Simulation summary

We ran DFT-LDA on the (11-20) surface of AgCu2 [P-3m1] (6.7 Å film) (remark: doubtful: the k-mesh, or the interpolation on it, may be too coarse) and found that its density of states within about 0.2 eV of the Fermi level is 0.264 states/eV per atom.
When the (101) surface of BIr4Mg2Sc2 [I4/mmm] (14.0 Å film) is calculated with GGA-PBEsol, the density of states within about 0.2 eV of the Fermi level is 0.285 states/eV per atom.
When the (110) surface of Cu2MoTi3 [P4/mmm] (6.7 Å film) is calculated with r2SCAN+SOC, the density of states within about 0.2 eV of the Fermi level is 1.221 states/eV per atom.
We ran GGA-PBEsol on InIr2Nb2 [P4/mbm] and found that its density of states within about 0.2 eV of the Fermi level is 0.522 states/eV per atom.
When the (100) surface of Ba2Ag3Se2S2 [I4/mmm] (7.1 Å film) is calculated with HSE (remark: doubtful), the density of states within about 0.2 eV of the Fermi level is 0.162 states/eV per atom.
We ran r²SCAN on the (11-20) surface of InGaAs2 [R-3m] (7.7 Å film) and found that its density of states within about 0.2 eV of the Fermi level is 0.241 states/eV per atom.
We ran r²SCAN on the (001) surface of CaRhBi [Pnma] (15.9 Å film) (remark: doubtful: the cells may differ in a second way, such as a distortion that only some of them made, so their differences needn't come from the stated change) and found that its density of states within about 0.2 eV of the Fermi level is 0.561 states/eV per atom.
We ran GGA-PBEsol on the (110) surface of Ta2Sn [I4/mmm] (10.0 Å film) and found that its density of states within about 0.2 eV of the Fermi level is 1.168 states/eV per atom.
We ran optB88-vdW on the (101) surface of Ta2WSi2 [P4/mbm] (12.4 Å film) and found that its density of states within about 0.2 eV of the Fermi level is 0.578 states/eV per atom.
We ran HSE12s on the (001) surface of CrW [P4/nmm] (12.0 Å film) and found that its density of states within about 0.2 eV of the Fermi level is 0.654 states/eV per atom.
We ran r²SCAN on the (11-20) surface of AgBi6Pt [R-3] (7.0 Å film) and found that its density of states within about 0.2 eV of the Fermi level is 0.215 states/eV per atom.
When the (100) surface of MnPdNiGa [I-4m2] (9.5 Å film) is calculated with MGGAC, the density of states within about 0.2 eV of the Fermi level is 0.513 states/eV per atom, the spin polarisation near the Fermi level is -14.85 % and the largest spin moment on one atom is 4.348 μB.
We ran r²SCAN on the (100) surface of S2Sb5Se5 [C2/m] (6.6 Å film) (remark: doubtful) and found that its density of states within about 0.2 eV of the Fermi level is 0.250 states/eV per atom.
We ran HSE on the (11-20) surface of PtTeY2 [R3m] (8.3 Å film) and found that its density of states within about 0.2 eV of the Fermi level is 0.285 states/eV per atom.
We ran GGA-PBEsol on the (0001) surface of IrNi2Sc4 [R-3m] (14.4 Å film) and found that its density of states within about 0.2 eV of the Fermi level is 0.545 states/eV per atom.
When a (110) film of NbPt2 (about 10 Å thick, with Hf for the outermost Nb) is calculated with r²SCAN, the density of states within about 0.2 eV of the Fermi level is 0.483 states/eV per atom.